Calculated properties

We ran r2SCAN with HSE06 band edges on the point defect Bi_Ti in rutile titanium dioxide (P42/mnm) (μi = μi(pure element) for every species) (remark: not checked against measurements) and found that its E_form (EF at midgap) is 7.67 eV and its most stable charge state with the Fermi level at midgap is 1 e. We ran r2SCAN+rVV10 on an isolated tantalum adatom on Ru(0001) at full hydrogen coverage of the fcc hollows (remark: this method missed its lab check on metal adatoms; one such structure, met by chance) and found that its E_ads relative to the isolated atom, incorporated or surface-restructured configuration is -6.652 eV. When the band of the Si-H stretch of SiH bonded to three Si (2 modes per cell) at the reacting site before the step O-H* + MoO2Cl2 → O-MoO2Cl* + HCl on 2×1-reconstructed (100) face of silicon with each row consisting of identically oriented OH–Si–Si–H dimers (in-plane cell area of 1.2 nm²) is calculated with DFT-PBEsol (remark: not checked against measurements), the per-cell infrared absorption intensity for light polarized normal to the surface is 28 km/mol. When vacancy-compensated Mg-doped Pca2₁ Hf0.5Zr0.5O2, Mg on 3.12% of cation sites and vacancies on 1.56% of O sites (εxx = εyy = +1% referred to the polar phase's (111) plane, this phase's own lowest-energy orientation, one SQS realization, Zr16Hf15MgO63) is calculated with DFT (LDA) (remark: not checked against measurements), the energy relative to the polar orthorhombic Pca2_1 film is 0.0 meV per formula unit.